First-principles data

| Crystal | Space group | Case | Method | Result |
|---|---|---|---|---|
| MgCaGe | P-62m, no. 189 | - | LDA | lowest optical phonon at the zone centre (negative if imaginary) 117.8 cm⁻¹; reflectance at 589 nm 61.44 %; refractive index at 589 nm 4.067; extinction coefficient at 589 nm 4.063; refractive index at 193 nm 0.808; extinction coefficient at 193 nm 1.774 |
| Cu5AgNi2 | C2/m, no. 12 | ε_[001] = +1%, uniaxial | r²SCAN | longest distance from Cu to its first shell of neighbours 2.672 Å; mean transverse strain -0.322 % |